First-principles data

compound & space group & case & functional & remark & result & observed \\
\hline
SnO₂ (stannic oxide) & - & (001) surface slab, about 8 Å thick, with V for the outermost Sn & DFT (PBE) & - & net magnetic moment μ 0.13 μB per atom & - \\
15R-carborundum & R3m & C-site N (site 4 of 5), 20% N & GFN1-xTB (tight binding) & - & calculated largest gap near EF 1.884 eV; calculated energy of the lowest unoccupied state relative to the highest occupied state 0.000 eV & undoped SiC (15R, R3m): band gap = 3.0 eV (indirect) \\
Ga₆Te₃Se₂S & - & two-dimensional structure & DFT (PBE) & doubtful & IP 5.10 eV & - \\
orthorhombic WMoSi₄ & Cmmm & neutral Si-on-Mo antisite defect, 48-atom cell & DFT (PBE) & - & mean density of states in a window of roughly ±0.4 eV centred on EF 0.248 states/eV per atom & - \\
tetragonal Cu₄TiS₄(001) slab & I4̄2m & 21.4 Å film & PET-MAD-S 1.6 (machine-learned potential) & - & surface formation energy 0.30 J/m² & - \\
full-Heusler MnCo₂Ge & - & - & DFT (PBEsol) & - & atomic volume 11.3 Å^3/atom & - \\
HfN & P63/mmc & (10-10) surface, 5.5 Å film & PET-OMat-S (machine-learned potential) & - & surface formation energy 1.46 J/m² & - \\
In2TaSbO8 & Cm & - & DFT (PBEsol) & - & density ρ 7.115 g/cm^3; mean NN distance 1.993 Å; unit-cell parameter a 15.64 Å; cell parameter along the b axis 3.748 Å; unit-cell parameter c 5.258 Å; cell angle beta (conventional cell) 90.73 ° & - \\